FrTl2Cl3 [I4/mmm], (100) surface, 9.4 Å film
functional: rev-vdW-DF2
remark: doubtful: it includes the strain energy of another functional's geometry
surface energy: 0.20 J/m²

HfNb2Mo [P4/mmm, #123], (1 1 0) surface plane, 9.1 Å film
functional: PET-MAD-S 1.6 (machine-learned potential)
surface energy: 2.32 J/m²

BaIrPdO6 [P312], (11-20) surface, 10.5 Å film
functional: PBEsol
surface energy: 0.94 J/m²

TaPtAl [F-43m, #216], (1 1 0) surface plane, 19.1 Å film
functional: PET-OMat-S (machine-learned potential)
surface energy: 2.21 J/m²

Pd5Se [C2/m, #12], (1 0 0) surface plane, 15.4 Å film
functional: r2SCAN
surface energy: 1.35 J/m²

VNi2Zn [P4/mmm, #123], (1 1 0) surface plane, 5.4 Å film
functional: r2SCAN+rVV10
surface energy: 2.67 J/m²

CeRh2B2C [I4/mmm, #139], (1 0 0) surface plane, 7.6 Å film
functional: PET-OMat-S (machine-learned potential)
surface energy: 1.77 J/m²

MgCdTe2 [R3m, #160], (11-20) surface plane, 4.6 Å film
functional: mBEEF
remark: doubtful: it includes the strain energy of another functional's geometry
surface energy: 0.24 J/m²

Ca2AuGa [Fm-3m, #225], (1 1 0) surface plane, 10.2 Å film
functional: r2SCAN
surface energy: 0.72 J/m²

SnSeTe [C2/m, #12], (1 1 0) surface plane, 11.4 Å film
functional: r2SCAN
remark: doubtful: it includes the strain energy of another functional's geometry
surface energy: 0.25 J/m²

In2GaAs2Sb [I-4m2, #119], (1 0 0) surface plane, 6.4 Å film
functional: HSE06
remark: doubtful: it includes the strain energy of another functional's geometry
surface energy: 0.52 J/m²

Fe5Co4Pd [P4/m, #83], (1 1 0) surface plane, 9.0 Å film
functional: r2SCAN+rVV10
remark: doubtful: it includes the strain energy of another functional's geometry
surface energy: 3.06 J/m²

In3GaNAs3 [Cm], (010) surface, 10.1 Å film
functional: r2SCAN
surface energy: 0.45 J/m²

LaCuO3 [P2_1/c, #14], (0 0 1) surface plane, 12.5 Å film
functional: r2SCAN
surface energy: 0.90 J/m²

NaPSe3 [P-1], (100) surface, 5.9 Å film
functional: SG4
remark: doubtful: it includes the strain energy of another functional's geometry
surface energy: 0.10 J/m²

NbPdSi [P-62m, #189], (10-10) surface plane, 9.2 Å film
functional: r2SCAN
surface energy: 2.10 J/m²